At the r2SCAN meta-GGA level, the Ba-Pd-Au-Al compound Ba$_{2}$PdAuAl$_{4}$ in Amm2 (remark: metallic, and in good metals electrons carry most of the heat) shows a bulk over shear modulus of 1.86, a longitudinal sound speed of 4.04 km/s, a transverse sound speed of 2.26 km/s, a mean sound speed of 2.52 km/s, a Debye temperature of 256 K and a minimum lattice thermal conductivity of 0.56 W/(m K).

At the r2SCAN meta-GGA level, the europium nickel phosphide Eu$_{2}$Ni$_{12}$P$_{7}$ in P$\bar{6}$ shows a magnetic moment of 0.00 μB/atom.

According to r2SCAN+U, RbTlUBr6 in P-31c has a mean Bader basin volume (Rb) of 30.6 Å³, a mean Bader basin volume (Tl) of 34.2 Å³, a mean Bader basin volume (U) of 20.3 Å³ and a mean Bader basin volume (Br) of 43.6 Å³.

At the r2SCAN meta-GGA level, the Sr-Hg-Sn compound Sr$_{4}$HgSn$_{2}$ in R$\bar{3}$m shows an energy above hull of 6 meV/atom, a cohesive energy of 2.76 eV/atom, a density of 5.05 g/cm³ and a formation energy with spin-orbit coupling of -0.747 eV/atom.

According to r2SCAN meta-GGA, La2MgInN in P4/mmm has a mean interband ε2 from 800 to 2500 nm of 23.

According to r2SCAN+U shifted to the HSE06 gap, the lithium gadolinium uranium oxide Li$_{4}$GdUO$_{6}$ in C2 has an onset of direct absorption at 1 per μm of 3.95 eV, a calculated onset above band gap of 0.02 eV, an onset of direct absorption at 10 per μm of 5.54 eV, a direct absorption at 589 nm of 0.00 per μm and an efficiency of an ideal solar cell 0.5 μm thick by direct absorption of 0.0 %.

According to r2SCAN meta-GGA, BaNi2Sb2 in C2/m has a nearest neighbours (Ni–Sb) of 2.50 Å and a nearest neighbours (Ba–Ni) of 3.34 Å.

At the r2SCAN meta-GGA level, Ca3MgZn8 in R3m shows a reflectance (450 nm) of 76 %, a reflectance (550 nm) of 72 %, a reflectance (633 nm) of 76 % and a reflectance (650 nm) of 76 %.